DFT results

## T2-MgAl2C2 in P-3m1
diffusion Monte Carlo on cohesion (with LDA's fixed nodes, against r2SCAN+rVV10) results
correction by diffusion Monte Carlo to the cohesive energy: -0.21 eV per atom

## SiB₂O₅ in C2, #5
diffusion Monte Carlo on cohesion (with LDA's fixed nodes, against r2SCAN) results
correction by diffusion Monte Carlo to the cohesive energy: -0.02 eV per atom

## antiperovskite Mg₃SbN
diffusion Monte Carlo on cohesion (with LDA's fixed nodes, against r2SCAN+rVV10) results
correction by diffusion Monte Carlo to the cohesive energy: -0.29 eV per atom

## lakargiite (CaZrO₃)
diffusion Monte Carlo on cohesion (with LDA's fixed nodes, against r2SCAN) results
correction by diffusion Monte Carlo to the cohesive energy: 0.03 eV per atom

## Cs2NaLi2I5 in C2/m
diffusion Monte Carlo on cohesion (with LDA's fixed nodes, against r2SCAN+rVV10) results
correction by diffusion Monte Carlo to the cohesive energy: 0.03 eV per atom

## Y₃SiTe₆ in P2/m, #10
diffusion Monte Carlo on cohesion (with LDA's fixed nodes, against r2SCAN+rVV10) results
correction by diffusion Monte Carlo to the cohesive energy: -0.01 eV per atom

## beta-Mg₃As₂ in P3̄m1, #164
diffusion Monte Carlo on cohesion (with LDA's fixed nodes, against r2SCAN) results
correction by diffusion Monte Carlo to the cohesive energy: -0.11 eV per atom

## NaSc(CO₃)₂ in R3̄, #148
diffusion Monte Carlo on cohesion (with LDA's fixed nodes, against r2SCAN) results
correction by diffusion Monte Carlo to the cohesive energy: -0.03 eV per atom

## AlAsO4 in I41md
diffusion Monte Carlo on cohesion (with LDA's fixed nodes, against r2SCAN) results
correction by diffusion Monte Carlo to the cohesive energy: 0.00 eV per atom

## 1T-Sc₂CCl₂
diffusion Monte Carlo on cohesion (with LDA's fixed nodes, against r2SCAN+rVV10) results
correction by diffusion Monte Carlo to the cohesive energy: -0.28 eV per atom

## AlPNCl5 in P-1
diffusion Monte Carlo on cohesion (with LDA's fixed nodes, against r2SCAN+rVV10) results
correction by diffusion Monte Carlo to the cohesive energy: -0.07 eV per atom

## (ClO₂F)(ClF) in P1, #1
diffusion Monte Carlo on cohesion (with LDA's fixed nodes, against r2SCAN+rVV10) results
correction by diffusion Monte Carlo to the cohesive energy: -0.33 eV per atom

## chalcopyrite MgSiP₂ in I4̄2d, #122
diffusion Monte Carlo on cohesion (with LDA's fixed nodes, against r2SCAN) results
correction by diffusion Monte Carlo to the cohesive energy: -0.04 eV per atom

## monoclinic SiAs
diffusion Monte Carlo on cohesion (with LDA's fixed nodes, against r2SCAN+rVV10) results
correction by diffusion Monte Carlo to the cohesive energy: -0.18 eV per atom

## CsICl₂ in R3̄m, #166
diffusion Monte Carlo on cohesion (with LDA's fixed nodes, against r2SCAN+rVV10) results
correction by diffusion Monte Carlo to the cohesive energy: -0.11 eV per atom

## cubic Be₃N₂
diffusion Monte Carlo on cohesion (with LDA's fixed nodes, against r2SCAN+rVV10) results
correction by diffusion Monte Carlo to the cohesive energy: -0.35 eV per atom